Calculations on the reaction N-H* + Hf(NEtMe)4 → N-Hf(NEtMe)3* + HNEtMe (Hf(NEtMe)4 = tetrakis(ethylmethylamido)hafnium) at a full inhibitor layer of acetic acid (bound by AcOH + NH2* → C2H3O2* + NH3; 4.3 per nm²), less one molecule per cell, on a-Si3N4 with 4.3 NH2/nm² and 4.3 NH/nm² (1.16 nm² cell, gas at 10 Pa) with transition-state theory on rev-vdW-DF2//r2SCAN+rVV10 (remark: not checked against measurements; its edge-sharing tetrahedra may be unusually reactive; one patch of a glass that a learned potential made; the slab has a lower form; with estimated vibrations) yield a log10 of the reactive sticking coefficient at 250 °C of -12.9.
Calculations on an interstitial B atom in Ir (in the lowest form on its migration path) with RPBE (remark: the same calculation in PBEsol missed its lab check) yield a V_rel of 9.0 Å³.
Calculations on a free-standing (001) film of 6 cation layers cut from monoclinic (P21/c) ZrO2 (with 2 NH3 taken up on each face per 27 Å² cell) with r2SCAN+rVV10 (remark: not checked against measurements; sensitive to the arrangement of H; the k-mesh can miss a band edge) yield a two-surface average ionization energy (IE) of 4.46 eV.
With HSE06 (partly with r2SCAN force constants) + T-matrix, we obtain for C-site Br in 3C-SiC (space group F-43m, cubic) (charge +3) (remark: not checked against measurements; the defect's scattering is probably a little low; a weak resonance can come from the cell's size; from a small supercell, whose images affect the defect strongly) a resonance frequency for phonon scattering of 5.0 THz.
With r2SCAN+rVV10, we obtain for one H2O molecule in amorphous SiC:H with a hydrogen content of 42 at.% (simulation cell Si40C44H60) (at one cell's bottleneck, in a ring of 9 Si and 9 C atoms, centred 1.53 Å from the nearest atom of the undisturbed glass, closest contact H to H 1.79 Å) (remark: the glass is a bond-switching model) a hop distance over the barrier of 4.5 Å, a max. net displacement of a matrix atom in the diffusion jump of 2.0 Å, a hopping barrier for that one jump from its shallower minimum, using coarser settings of 0.93 eV and an energy barrier for that single jump from its lower-energy side at coarser settings of 1.22 eV.
With a mean-field microkinetic model on r2SCAN+rVV10//rev-vdW-DF2 (worse than guessing on published processes), we obtain for thermal ALD of CuAl2 on Al-terminated θ-CuAl2(001) from [CuCl]3, then AlH(CH3)2 (doses: 10 Pa for 2 s then 100 Pa for 10 s, with 5 s purges) (remark: this model missed its lab check; growth from the precursor alone may be false; saturation is unsure, as dense layers rebuild the surface; unlimited, CVD-like growth from an endless supply of gas, off the film's composition; the amount may depend on the film's assumed reach; the co-reactant alone keeps depositing its own metal; the outcome rests on a by-product's vapour pressure, which is very unsure) a net Al GPC at 100 °C of 910 atoms/nm² and a net Cu GPC at 100 °C of 67 atoms/nm².
With HSE06, we obtain for an O vacancy near the amorphous-Al2O3/bixbyite-In2O3(001) interface (0.0 Å into the bixbyite In2O3 from interface 1, total charge +2, reaction: H in the O vacancy + H on a nearby anion → the vacancy + H2) (remark: one path at one site in one model; not checked against measurements) a forward barrier height of 1.36 eV, a reverse activation energy of 0.10 eV and an E_FS − E_IS of 1.25 eV.
With r2SCAN with HSE06 band edges, we obtain for an interstitial Fe atom in cubic diamond (C) (remark: a lower state may be missing; less sure for a partly filled d or f shell; the host's gap may be too narrow) a transition level ε(0/+) measured from the VBM of 1.70 eV, a transition level ε(0/+) measured down from the CBM of 3.60 eV, a transition level ε(−/0) measured from the VBM of 3.52 eV, a transition level ε(−/0) measured down from the CBM of 1.78 eV, a transition level ε(2−/−) measured from the VBM of 4.83 eV and a transition level ε(2−/−) measured down from the CBM of 0.47 eV.
With HSE06 on r2SCAN geometries, we obtain for an O atom (bonded to 2 In and 1 Ga; 3.82 Å from the defect) at interstitial H (charge -1; as H on metal; nearest metals In at 1.8 Å, In at 1.8 Å, Ga at 2.7 Å, Ga at 3.1 Å and In at 3.2 Å) in non-crystalline InGaZnO4 (remark: such values missed their lab check; a learned potential made the glass; usually not the lowest form at this charge) a ¹⁷O quadrupolar coupling constant C_Q of 3.98 MHz.
Calculations on an interstitial Cr atom in CoSi2 (space group Fm-3m, cubic) with RPBE + defect scattering theory (remark: not checked against measurements; the functionals differ widely) yield a dilute-limit defect resistivity per at.% of 8.90 μΩ cm per at.%.
With ωB97M-V//r2SCAN+rVV10, we obtain for aniline adsorbed on hydroxylated monoclinic HfO2(-111), with 2.3 terminal OH, 2.3 bridging OH and 2.3 H2O per nm² (coverage 0.76 per nm², intact) (remark: not checked against measurements) an E_slab+ads − E_slab − E_ads,free of -1.39 eV.
With harmonic transition-state theory on r2SCAN+rVV10//rev-vdW-DF2, we obtain for the reaction Al(C2H5)* → Al* + C2H5* on Al-terminated Al3Ti(110) (remark: the same calculation in rev-vdW-DF2 missed its lab check on barriers) a log10 k_fwd (s⁻¹) at 200 °C of 1.2, a log10 k_fwd (s⁻¹) at 300 °C of 3.1, a log10 k_fwd (s⁻¹) at 400 °C of 4.5 and a log10 of the reverse rate constant in s⁻¹ at 300 °C, per site at unit coverages of 8.4.
With PBE0-D3(BJ)//ωB97X-D3(BJ), we obtain for the gas-phase dissociative electron attachment e⁻ + C4F10 → n-C3F7 + CF3⁻ (parent molecule: decafluorobutane) (remark: not checked against measurements) a 0 K thermochemical limit for the reaction of 2.08 eV.
With CCSD(T)//ωB97X-D3(BJ), we obtain for the gas-phase dissociative ionization e⁻ + ReO3(OMe) → ReO3⁺ + OCH3 + 2 e⁻ (remark: not checked against measurements; some of this molecule's thresholds have a large triples correction) a 0 K thermochemical limit for the reaction of 14.60 eV.
With HSE06-D3(BJ)//r2SCAN+rVV10, we obtain for the reaction Al* + 3 F* + 2 C2H6(g) → Al vacancy + AlF(C2H5)2(g) + 2 HF(g) at a top Al atom (originally bonded to 4 F and 2 O) on amorphous AlOF (in a rebuilt form of the surface, 1.39 nm² cell) (remark: r2SCAN+rVV10 missed its lab check on which materials etch; one site of one small amorphous model) an energy of the overall reaction per atom removed of 9.02 eV.
Calculations on LiPdAl2 (space group Fm-3m, cubic) (r2SCAN structure) with HSE06 + Boltzmann transport with a constant mean free path (remark: the same calculation in r2SCAN missed its lab check) yield an apparent Hall density at T = 295 K based on the magnitude of the average R_H of 2.70 ×10²² cm⁻³ and a Hall mobility per nm of mean free path at 295 K of 2.15 cm²/(V s).